DFT results

## C7Mo6W (P-6m2)
r2SCAN results
density of states within about 0.4 eV of the Fermi level: 0.199 states/eV per atom